Simulation summary

Crystal; Space group; Theory; Shear modulus G [GPa]; Young's modulus E [GPa]
beta′-AgZn; -; DFT (r2SCAN); 26; 73
YAgZnAs2; P3m1, no. 156; r2SCAN+rVV10; 28; 75